According to r2SCAN, the (11-20) face of RbLi2AcBi2 (space group P-3m1) (9.8 Å thick layer) has an electron affinity of 2.45 eV.
At the PBEsol level, the (010) face of AgInSeTe (space group Cc) (13.3 Å thick layer) shows an electron affinity of 4.51 eV.